At the r²SCAN on r²SCAN+rVV10 geometries level, a surface Al atom (bonded to 6 Al, and to C of the adsorbate; 0.6 Å above the adsorbate-free surface's top heavy atom) beside the adsorbed product of the step AlMe3 → AlMe2* + Me* on bare Al(111) (coverage 0.91 per nm²) (remark: the product may have lower forms) shows a ground-state partial charge on Al from Bader analysis of 1.00 e and a final-state Bader charge of Al, including the core-hole charge of -0.24 e.

According to B3LYP-D4/C-PCM, the transition state in the aqueous cleavage of the Ge-H bond of GeH2(GeH3)-H (a cluster model of germanium) by acid hydrolysis with H3O⁺ (3 further explicit waters, etchant at 1 mol/L, direct path with no adduct; at this point: Ge-O forms, Ge-H breaks and 2 H transfers) has an internuclear distance of the scissile Ge–H bond to the leaving group of 1.795 angstrom, a magnitude of the unstable-mode frequency of 767 cm⁻¹, a length of the forming Ge–O bond of 2.326 angstrom and an angle θ between the incipient bond and the bond to the leaving group (LG) of 174 °.

At the r²SCAN level, an O atom (bonded to 1 In and 2 Ga; 3.11 Å from the defect) at interstitial H (charge -1; as a hydroxyl; nearest metals Ga at 2.2 Å, Ga at 2.7 Å, Ga at 2.7 Å, Ga at 2.8 Å and In at 3.0 Å) in a-In–Ga–Zn–O with cation ratio In:Ga:Zn = 1:4:1 (remark: not checked against measurements; a learned potential made the glass; metals trap two of the electrons, and in HSE06 such forms are almost never as stable as charge +1; includes a lasting rearrangement of the glass; without the cell's charged background, about 0.2 eV higher per unit of positive charge; with the core hole its sign may differ) shows an O 1s binding energy shift without final-state effects, relative to the O average in the defect-free film of -0.07 eV and an initial-state O 1s core-level binding energy shift relative to the same atom in the defect-free structure of 0.04 eV.

At the PBE0-D3(BJ)//ωB97X-D3(BJ) level, the abstraction reaction Ti(CH₃)Cl₃ + O → Ti(CH₂)Cl₃ + OH in the gas phase (remark: the same calculation in ωB97M-V missed its lab check on transition metals' reaction enthalpies) shows a ΔrH(298 K) of -19.8 kJ/mol.

At the PBEsol ΔSCF on HSE06 geometries level, a Ga atom (bonded to 1 H at 1.66 Å and 3 N at 1.92 to 1.94 Å; bonded to the added H; 0.9 Å into the GaN from the interface at the Ga face (0001) of GaN) at an O vacancy with added 2 H (charge +2; 0.9 Å into the amorphous Al2O3 from the interface at the Ga face (0001) of GaN) in a stack of Al₂O₃/GaN(0001) stack (remark: atoms' shifts narrowly missed their lab check; one small model of the interface; the glass has partly ordered) shows a defect-induced shift in the Ga 2p binding energy of the same atom of 0.72 eV, an initial-state contribution to the Ga 2p core-level shift relative to the same atom without the defect of 1.01 eV and a ΔEB^final(Ga 2p), screening term only, vs. the same atom without the defect of -0.29 eV.

According to PBE0-D3(BJ)/SMD//B3LYP-D4, the aqueous cleavage of the Si-O bond of Si(OH)2-O in the ring Si(OH)2O(Si(OH)2O) (a cluster model of strained SiO2) by water (helped by H3PO4) (associative pathway, 3 additional explicit waters, etchant concentration 1 mol/L) (remark: this method missed its lab check) has a free energy of the hydrogen-transfer transition state TS2 with respect to the isolated reactants at 25 °C of 10.4 kJ/mol and a Gibbs free energy of the second intermediate (adduct) relative to the separated reactants at 25 °C of 13.0 kJ/mol.

At the r²SCAN level, HfN (space group Fm-3m) (stretched along [111], otherwise unconstrained) shows a minimum eigenvalue of the acoustic tensor at 15% tensile strain of 72.8 GPa and a minimum eigenvalue of the acoustic tensor at 17.5% tensile strain of 42.8 GPa.

According to G0W0@ωB97X-D3(BJ)//ωB97X-D3(BJ), gaseous Ru(NMe2)3 (name: tris(dimethylamido)ruthenium) (remark: not checked against measurements) has a binding energy of occupied level 13 counted down from the HOMO, degenerate levels counted once of 15.4 eV, a binding energy of occupied level 14 counted down from the HOMO, degenerate levels counted once of 19.6 eV, a binding energy of occupied level 15 counted down from the HOMO, degenerate levels counted once of 22.5 eV and a binding energy of occupied level 16 counted down from the HOMO, degenerate levels counted once of 26.8 eV.

At the PBEsol (partly with r²SCAN force constants) + T-matrix and Boltzmann transport level, As in an interstitial position (Asᵢ) in monoclinic HfO₂ (space group P2₁/c) (q = +3, without phonon-carrier scattering, orientational average) (remark: the same calculation in r2SCAN missed its lab check on dopants that give free carriers; the defect's scattering is probably a little low; the host's anharmonic force constants fit less well than usual) shows a defect concentration giving ΔκL/κL,0 = −10% at room temperature of 2.4e+19 cm^-3 and a defect concentration giving ΔκL/κL,0 = −50% at room temperature of 3.8e+20 cm^-3.

According to vdW-DF2, CF₂ on clean TaC(100) (molecularly adsorbed at 0.78 per nm²) (remark: the same calculation in r2SCAN+rVV10 missed its lab check; at best metastable, as a reacted form is lower in r2SCAN+rVV10) has an adsorption energy, defined as E(adsorbate/surface) − E(surface) − E(free adsorbate) of -1.70 eV.

According to PBE0-D3(BJ)/SMD//B3LYP-D4 with no outer waters and a literature proton hydration energy, the acid–base equilibrium [Ni(C₃H₄N₂)₂(H₂O)₄]²⁺ ⇌ H⁺ + [Ni(C₃H₄N₂)₂(OH)(H₂O)₃]⁺ in aqueous medium (ligand, in any protonation state: imidazole) (remark: the same calculation in ωB97M-V/SMD missed its lab check; the method's mean absolute error on like measurements is 4.1 log units) has an acid dissociation constant (pKa) at 25 °C of 13.9.

According to LAK on r²SCAN geometries, a Zn atom (bonded to 4 O; 3.51 Å from the defect) at an O vacancy (charge 0; the missing O was bonded to 2 In and 1 Ga; nearest metals In at 1.7 Å, In at 1.9 Å, Ga at 2.6 Å, Ga at 3.1 Å and Ga at 3.4 Å) in amorphous In-Ga-Zn oxide (In:Ga:Zn = 3:2:1) (remark: such values missed their lab check; a learned potential made the glass) has a QCC C_Q for Zn-67 of 24.7 MHz.

At the ωB97M-V//ωB97X-D3(BJ) (ωB97X-V for some structures) level, the reaction MoOF₄(g) + SiH₂Cl₂(g) → MoO(SiHCl₂)F₃(g) + HF(g) shows a transmission coefficient κ (Eckart tunneling, highest TS, 100 °C) of 3.5, a transmission coefficient κ (Eckart tunneling, highest TS, 200 °C) of 2, a transmission coefficient κ (Eckart tunneling, highest TS, 300 °C) of 1.6 and a transmission coefficient κ (Eckart tunneling, highest TS, 400 °C) of 1.4.

At the r²SCAN+rVV10 level, the reaction AlMe2(OiPr) → AlMe(OiPr)* + Me* (dissociative adsorption) on bare anatase TiO₂(101) (in-plane supercell area of 1.16 nm²) (remark: charges from the smooth valence density) shows a Bader charge summed over the atoms from the gas phase, transition state of 0.44 e and a combined Bader charge of the gas-phase-derived atoms in the adsorbed product state of 0.56 e.

According to rev-vdW-DF2, the reaction Sc(Me-amd)Cp2* → Sc(CH3NC(CH3)NCH2)Cp2* + H* on Al/Sc-terminated Al3Sc(111) precovered with 2.5 CH3CH(CH2)CH3 per nm² (2.03 nm² cell, Me-amd: N,N'-dimethylacetamidinate) has a r(C···H) of the scissile bond in the transition structure of 1.89 angstrom, a transition-state imaginary-mode wavenumber with immobile slab atoms, sign dropped of 605 cm⁻¹, a q_Bader(ads) at the TS of -0.47 e and a ΔZPE‡ (forward) of -0.20 eV.

At the PBEsol at r²SCAN's lattice level, the B-Zr pair (B_Al–Zr_Al) in AlN (defect charge -1, Cs point symmetry) shows a d_min(B–N) at the defect of 1.456 angstrom.